Compound & Space group & Functional & Hill-averaged shear modulus G$_H$ [GPa] & Young's modulus (Voigt–Reuss–Hill average) [GPa] & Largest normal-mode wavenumber at the simulation cell's Brillouin-zone center [cm-1] & Formation energy referenced to the Cmm2 phases of Ga$_2$Al$_2$As$_3$Sb and Ga$_2$In$_2$As$_3$Sb [meV per atom] & ν$_H$ & Empirically predicted hardness H$_V$ [GPa] \\
\hline
Ga$_4$Al$_3$InAs$_6$Sb$_2$ & Cm & PET-MAD-S 1.6 (machine-learned potential) & 34.76 & 87.50 & 348.6 & 5.843 & 0.259 & 5.248 \\